r2SCAN+rVV10 predicts that P4/nmm LaCuOS(001) on I41/amd HfSiO4(100) has a separation work of 0.76 J/m^2, a shortest film–substrate distance of 1.98 angstrom and a dipole-induced potential shift at the interface of 0.17 eV.
dielectric-dependent PBE0 predicts that amorphous Ga0.6Hf0.4O1.7 on AlGaAs2 (remark: a learned potential made the glass; this method failed its lab check) has a calculated E_g (insulator) of 5.329 eV.
r2SCAN+rVV10 gives Ccce AuSn4(010) on F-43m GaP(110) a shortest film–substrate distance of 2.50 angstrom and a dipole-induced potential shift at the interface of -0.66 eV.
r2SCAN+rVV10 gives a RuO2(110) contact to ML phosphorene (remark: the sheet didn't stay whole) an energy per unit area to separate the interface into unrelaxed slabs of 1.865 J/m^2, an equilibrium interlayer distance d_eq of 1.571 angstrom, a WF of the contact of 5.456 eV and a ΔE_vac on adding the sheet of -1.087 eV.
a dielectric-dependent hybrid with spin–orbit coupling predicts that β-In0.25Ga1.75O3/β-Ga2O3 on β-Al0.75In0.25GaO3(010) has a CBO (β-Ga2O3 relative to β-In0.25Ga1.75O3) of 0.230 eV, a calculated band gap E_g of β-In0.25Ga1.75O3 of 4.841 eV and a calculated band gap E_g of β-Ga2O3 of 5.050 eV.
r2SCAN+rVV10 with HSE06 band edges gives the InGaO3(10-10)/CuInO2(01-12) interface a VBO (InGaO3 relative to CuInO2) of -1.70 eV and a CBO (InGaO3 relative to CuInO2) of -0.09 eV.
r²SCAN predicts that Pd3Co on amorphous SiO2 (remark: a learned potential made the glass) has an effective workfunction Φ_eff of 4.634 eV, an electrode work function (WF) after interface cleavage of 4.853 eV and a work per unit area to separate the interface without relaxation of 0.348 J/m^2.
r2SCAN+rVV10 with HSE06 band edges predicts that Fm-3m PbTe(110) on Fd-3m MgAl2O4(110) has a VBO (PbTe relative to MgAl2O4) of 3.28 eV.